Calculated properties

Within r2SCAN+rVV10, Si2H6 adsorbed on α-cristobalite SiO2(101) with 4.9 F per nm² (coverage 0.61 per nm², intact) is found to have a shortest nonbonded distance from Si of the adsorbed species to O of the substrate surface of 3.47 Å, a largest Si-Si bond length change upon adsorption of 0.003 Å and a largest change in Si-H bond length on adsorption of 0.003 Å.
Within HSE, a Ru(Si) center in 3C-silicon carbide (F4̄3m, No. 216) (3C polytype, charge +1, spin 1/2, about D2d symmetry, nucleus: Si with 4 C at 1.88 to 1.89 Å, 6.17 Å from the atom with the most spin, mean of 4 alike) (remark: the isotropic part lacks core polarization) is found to have a ²⁹Si principal hyperfine coupling constant (smallest in magnitude) of -1.32 MHz, a median-magnitude eigenvalue of A(²⁹Si) of -1.35 MHz and a largest-magnitude principal value of the ²⁹Si hyperfine tensor of -2.29 MHz.
Within TASK, interstitial Si near the interface of Si4O5N2 on Si(001) (4.4 Å into the amorphous Si4O5N2 from interface 1, bonded to 1 N + 1 O at charge +2, bonded to 1 H + 1 N + 1 O + 1 Si at charge 0) (remark: one site in one model; the defect moves or rebonds away from this site; the same calculation in HSE06 missed its lab check) is found to have an effective electron correlation energy, U_eff, of the defect in charge state +1 of -2.37 eV.
Within optB88-vdW//rev-vdW-DF2, the splitting of adsorbed O₂ into 2 adsorbed oxygen atoms on the iridium (111) surface bearing 3.1 acetylacetonate groups per square nanometer (1.61 nm² cell, acac: acetylacetonate) (remark: the same calculation in rev-vdW-DF2 missed its lab check on clean surfaces' barriers; the layer has a lower arrangement that the search missed; counts from the reactant's rearranged layer; the search may have missed a lower arrangement of the layer; the clean surface's cell may differ in width) is found to have a ΔEa,app (covered − clean), with gas-phase reference states of 0.05 eV.
Within HSE, interstitial H near the interface of HfSiO4 on Si(001) (4.1 Å into the amorphous HfSiO4 from interface 2, the lower (001) face of Si against HfSiO4, bonded to 1 O at charge +1, bonded to 1 Hf + 1 Si at charge -1, Fermi level at the VBM of Si, against H2 molecules) (remark: one site in one model; includes a wider rearrangement of the stack; not checked against measurements) is found to have a defect formation energy in charge state +1 of -0.70 eV.
An O atom (bonded to 1 In, 2 Ga and 1 Zn at 1.84 to 2.32 Å) in amorphous In-Ga-Zn-O (In:Ga:Zn = 1:1:2) (quenched, defect-free, sample ID 8) was studied in HSE06 on r2SCAN geometries (remark: such values missed their lab check; a learned potential made the glass), where its ¹⁷O C_Q equals 2.96 MHz.
Within r2SCAN+rVV10, charge-compensated Zn-doped tetragonal Hf₀.₅Zr₀.₅O₂ (P42/nmc) with Zn on 3.12% of cation sites and vacancies on 1.56% of O sites (lattice-matched to the polar phase's (111) plane under 0% biaxial strain, own minimum-energy orientation, cation disorder from a single Zr₁₆Hf₁₅ZnO₆₃ SQS) (remark: this method missed its lab check) is found to have a ΔE relative to the polar Pca2_1 film of 34.3 meV per formula unit.
Within rev-vdW-DF2, dicobalt hexacarbonyl tert-butylacetylene adsorbed on bare TiN(111), ending in Ti (0.68 intact molecules per nm²) (remark: the same calculation in r2SCAN+rVV10 missed its lab check; partly dissociated, with a bond stretched by over 18%; at best metastable, as a reacted form is lower in r2SCAN+rVV10) is found to have an adsorption energy, defined as E(adsorbate/surface) − E(surface) − E(free adsorbate) of -13.00 eV.
Within harmonic transition-state theory on RPBE//rev-vdW-DF2, the surface reaction cyclo[CH(SiH₃)CHCHCHCH]* -> cyclo[CH(SiH₂)CHCHCHCH]* + H* on mixed Ni–Si-terminated NiSi(010) (cell setting with b < a < c) is found to have a log10 of the forward rate constant in s⁻¹ at 200 °C of 12.3, a log10 of the forward rate constant in s⁻¹ at 300 °C of 12.5, a log10 of the forward rate constant in s⁻¹ at 400 °C of 12.6, a log10 kb (s⁻¹ per site, unit coverages) at 300 °C of 8.7 and a log₁₀ of the surface reaction probability per collision from the gas phase at 300 °C of 0.0.
An O atom (neighbours In at 2.04 Å (which has 4 O), Zn at 2.07 Å (4 O), In at 2.10 Å (6 O), In at 2.11 Å (6 O)) in amorphous In-Ga-Zn-O (In:Ga:Zn = 2:1:1) (pristine structure from quench run 7, 1 eV line broadening, absolute energy scale set by the measured peak of ZnO) was studied in LAK with a full core hole on r2SCAN geometries (remark: not checked against measurements; a learned potential made the glass), where its oxygen K-edge photoabsorption cross section at peak 1 of 3 equals 0.75 Mb, its X-ray absorption cross-section σ at the 2nd of 3 O K-edge peaks equals 0.90 Mb and its O K-edge XANES peak cross-section (peak 3 of 3) equals 0.39 Mb.
Within transition-state theory on r2SCAN+rVV10 with PBEsol's prefactor, an adsorbed Au monomer at a type-B step (triangular microfacet) on Ru(0001) (remark: this method missed its lab check on barriers; the program warned about an electronic state; the slab's magnetism may be an artefact; only a scale, as the barrier is under 3 kT) is found to have a single-path rate of terrace migration by hopping at 250 °C of 7.2e+10 s⁻¹ and a single-path rate of terrace migration by hopping at 400 °C of 1.3e+11 s⁻¹.
Within RPBE on rescaled r2SCAN geometries, an extra O atom in amorphous MoN (mean over cells, most stable site half filled in equilibrium with ideal triplet O2 gas) (remark: not checked against measurements; a most stable site has a host atom moved to another place, and a lower one may have been missed; a learned potential made the glass) is found to have a gas pressure at 25 °C as log₁₀(p/bar) of -71.1 and a gas pressure at 100 °C as log₁₀(p/bar) of -54.9.
Within PBEsol on HSE06 geometries, the Nᵢ-Sc(Ga) associate in hexagonal gallium nitride (charge 0, spin 1/2, about C1 symmetry, nucleus: Sc with 5 N at 2.01 to 2.16 Å, part of the defect, 2.01 Å from the atom with the most spin) (remark: not checked against measurements) is found to have an eQV_zz/h at the ⁴⁵Sc nucleus of 23.1 MHz.
Si/Ti-terminated TiSi(210) with one Si atom 0.7 Å below the surface replaced by Ni (axes b < c < a) was studied in r2SCAN+rVV10 on rescaled rev-vdW-DF2 geometries (remark: the same calculation in rev-vdW-DF2 missed its lab check on pure metals), where its energy of substituting an atom from ferromagnetic solid nickel for silicon, with the removed atom going to solid silicon equals 1.18 eV and its segregation energy ΔE_seg referenced to a like site 5.0 Å beneath the surface (negative values favour this site) equals 0.24 eV.
An O atom (bonded to 2 Ga; 3.60 Å from the defect) at an O vacancy (charge +2; the missing O was bonded to 2 Ga and 2 Zn; nearest metals Ga at 2.2 Å, Ga at 2.4 Å, Zn at 2.5 Å, Zn at 2.8 Å and Ga at 3.4 Å) in amorphous GaZnO_x (Ga/Zn = 5/1) was studied in HSE06 on r2SCAN geometries (remark: such values missed their lab check; a learned potential made the glass), where its ¹⁷O C_Q equals 5.44 MHz.
Within optB88-vdW//rev-vdW-DF2, SiH₂(ads) → SiH(ads) + H(ads) on CoSi₂(110) with mixed Co/Si termination (remark: the same calculation in rev-vdW-DF2 missed its lab check; the saddle has no imaginary mode on a rigid slab) is found to have an energy barrier for the surface reaction from the adsorbed initial state of 0.09 eV.
Within r²SCAN, the recoil ejection of O from the surface of initially bare Al(100), then modified (added O: 6.3 per nm²) (kick along the outward normal to the O atom, which has 3 O-Al bonds to the surface and is outermost, 1.27 nm² cell at 0 K) is found to have a pre-kick mean O-Al bond length to the surface of 1.87 Å, a pre-recoil Bader charge QB of the O that receives the kick of -1.72 e and an average net atomic charge (Bader) per Al atom bonded to it before the recoil is applied of 1.79 e.
A Ni(Y) center in cubic yttria (yttrium site having 6 oxygen neighbours, mean distance 2.28 Å, excess of spin-up over spin-down worth 2 μB at charge -1 and 1 μB at charge -2, charge -1 relaxed to a metastable form) was studied in HSE06 + one-dimensional multiphonon theory (remark: one vibration describes it poorly; such values missed their lab check badly, and real capture can be far faster), where its direct nonradiative multiphonon electron capture cross section at T = 300 K, initial charge state -1 equals 1.3e-17 cm², its direct nonradiative multiphonon electron capture cross section at T = 150 K, initial charge state -1 equals 2.5e-18 cm², its direct nonradiative multiphonon electron capture cross section at T = 450 K, initial charge state -1 equals 2.7e-17 cm², its electron capture coefficient Cn at 300 K by direct multiphonon capture, initial charge state -1 equals 2.2e-10 cm³/s and its thermal activation energy of σn near 300 K, electron capture at q = -1 equals 0.05 eV.
Within r2SCAN+rVV10, a shorted capacitor of polar (Pca21) Hf0.5Zr0.5O2 (001) between W(110) electrodes (8 cation planes thick, ordered alloy, bcc W strained to fit the film, abrupt single-domain model, polarization counted from cubic fluorite, with W in place of all the outermost cations and 1 O added for each outermost cation at its top interface, at the bottom electrode) (remark: this method missed its lab check; includes any change in the interface's bonding) is found to have a λ_eff of the electrode/film interface of -0.042 Å.
Within RPBE//rev-vdW-DF2, Si₂Cl₆/Si-terminated Mo₃Si(110) with an O precoverage of 14.8 nm⁻² (slab area 1.35 × 10⁻¹⁴ cm² per cell) (remark: the same calculation in rev-vdW-DF2 missed its lab check on clean surfaces; the surface itself rearranges; the layer rearranges into a lower form than its reference; the layer has a lower arrangement that the search missed) is found to have an energy of adsorption (negative = exothermic) of 0.22 eV.
Within PBEsol on r2SCAN geometries, Mo on Sc's site in ScAl (Pm-3m) is found to have a magnetic moment on the Mo atom of 0 μ_B.
An O atom (bonded to 1 Ga and 2 Zn; 3.90 Å from the defect) at interstitial H (charge -1; as H on metal; nearest metals Ga at 1.6 Å, Zn at 2.1 Å, Ga at 2.9 Å, Zn at 3.0 Å and Zn at 3.3 Å) in amorphous GaZnO_x (Ga/Zn = 1/1) was studied in r²SCAN (remark: not checked against measurements; a learned potential made the glass; usually not the lowest form at this charge; without the cell's charged background, about 0.2 eV higher per unit of positive charge; with the core hole its sign may differ), where its initial-state chemical shift of the O 1s binding energy from its mean in the defect-free film equals -0.39 eV and its initial-state oxygen 1s core-electron binding energy minus that of the same atom without the defect equals -0.26 eV.
A Zn atom (bonded to 4 O; 3.55 Å from the defect) at an O vacancy (charge 0; the missing O was bonded to 1 Ga and 2 Zn; nearest metals Zn at 1.6 Å, Zn at 1.6 Å, Ga at 1.6 Å, Zn at 3.3 Å and Zn at 3.4 Å) in amorphous GaZnO_x (Ga/Zn = 1/2) was studied in HSE06 on r2SCAN geometries (remark: such values missed their lab check; a learned potential made the glass), where its C_Q (e²qQ/h) of ⁶⁷Zn equals -24.6 MHz.
Ga at the Al site near the Al₀.₂₅Ga₀.₇₅N(0001) interface with Al₂O₃ on top (2.2 Å inside the a-Al₂O₃ layer, measured from interface 1 with the Ga-face (0001) of Al₀.₂₅Ga₀.₇₅N, site bonded to 5 O atoms) was studied in HSE (remark: one site in one model), where its net spin magnetic moment in charge state 0 equals 0.00 μ_B, its shortest bond length of the Ga atom, to O, charge state 0 equals 1.880 Å and its IAO partial charge on Ga (charge state 0) equals 1.14 e.